Calculated properties

1. rhombohedral antimony telluride, tin on the tellurium site (Sn_Te), on the 6c site with 3 Sb neighbours at a mean 3.00 Å: r²SCAN+rVV10 d_min(Sn–Sb), q = -2 2.96 Å, tin displacement from the lattice site in the -2 charge state 0.48 Å